DFT results

Within HSE06 on r²SCAN+rVV10 geometries, tetragonal (P42/nmc) HfO₂ co-doped with 12.5 at.% La and 12.5 at.% Ta (cation basis) (zero external stress, random alloy modelled by one Hf₂₄La₄Ta₄O₆₄ SQS) (remark: not checked against measurements; the tetragonal cell is distorted, and is tetragonal only on average) is found to have a calculated band gap (counting any defect levels) of 5.34 eV.
Within HSE06 on r²SCAN+rVV10 geometries, ZrO₂ with the monoclinic P21/c structure and 6.25% cationic substitution by Ti (epitaxially strained to the (001) plane of the polar phase at -3% biaxial strain, in its own lowest-energy orientation, single Zr₃₀Ti₂O₆₄ SQS) (remark: not checked against measurements) is found to have a calculated band gap (counting any defect levels) of 4.82 eV.
monoclinic ZrO₂, space group P21/c, doped with magnesium (3.12% of cation sites) and containing 1.56% compensating oxygen vacancies (epitaxially strained to the (001) plane of the polar phase at -2% biaxial strain, in its own lowest-energy orientation, single Zr₃₁MgO₆₃ SQS) was studied in DFT (r2SCAN) (remark: not checked against measurements), where its calculated band gap (counting any defect levels) equals 4.14 eV.
Within DFT-PBEsol, Ti-doped antipolar orthorhombic Pbca Hf₀.₅Zr₀.₅O₂ with 6.25% of the cation sites occupied by Ti (epitaxially strained to the (001) plane of the polar phase at +1% biaxial strain, in its own lowest-energy orientation, single Hf₁₅Zr₁₅Ti₂O₆₄ SQS) (remark: not checked against measurements) is found to have a calculated band gap (counting any defect levels) of 3.01 eV.
Within hybrid DFT (HSE06), cation–anion codoped Pca2₁ ZrO₂ (Ta on 12.5% of cation sites, N on 6.25% of anion sites) (zero external stress, random alloy modelled by one Zr₂₈Ta₄O₆₀N₄ SQS) (remark: not checked against measurements) is found to have a calculated band gap (counting any defect levels) of 4.52 eV.
wurtzite AlN co-doped with Be (12.5% of cation sites) and Si (12.5% of cation sites) (zero external stress, random alloy modelled by one Al₃₆Be₆Si₆N₄₈ SQS) was studied in DFT (r2SCAN) (remark: the same calculation in HSE06 missed its lab check), where its calculated band gap (counting any defect levels) equals 4.18 eV.
Within HSE06 on r²SCAN+rVV10 geometries, polar orthorhombic (Pca21) ZrO₂ with Gd on 6.25% of the cation sites and compensating vacancies on 1.56% of the O sites (epitaxially strained to the (001) plane of the polar phase at +3% biaxial strain, in its own lowest-energy orientation, single Zr₃₀Gd₂O₆₃ SQS) (remark: not checked against measurements; 4f levels left out) is found to have a calculated band gap (counting any defect levels) of 5.01 eV.
monoclinic ZrO₂, space group P21/c, doped with scandium (12.5% of cation sites) and containing 3.12% compensating oxygen vacancies (zero external stress, random alloy modelled by one Zr₂₈Sc₄O₆₂ SQS) was studied in hybrid DFT (HSE06) (remark: not checked against measurements), where its calculated band gap (counting any defect levels) equals 5.01 eV.